Task: estimate the r2SCAN+U result for MnScF6 (space group C2/c).
Answer: net spin moment 0.5 μ_B/atom

Task: estimate the r2SCAN+U result for NiInO3 (space group R3).
Answer: largest atomic magnetic moment 1.66 Bohr magnetons, spontaneous magnetization 0.21 T and energy gain of the FM state over the most stable alternative spin configuration 3 meV per magnetic atom

Q: What does HSE06 hybrid DFT give for Zn2SnSe4 (space group I-42m)?
A: The calculated lowest direct bandgap is 2.06 eV, the density is 5.11 g/cc and the energy relative to competing phases is 14 meV atom⁻¹.

Q: What does r2SCAN+rVV10 give for Ag4PtSe3 (space group C2/c)?
A: The density is 9.16 g/cc, the energy relative to competing phases is 43 meV atom⁻¹ and the cohesive energy is 3.53 eV atom⁻¹.